compound, symmetry, case, functional, density of states within about 0.4 eV of the Fermi level [states/eV per atom]
NbW2S4Te2, P1, "neutral W-on-Te antisite (site 1 of 2), 36-atom cell", optB88-vdW, 0.293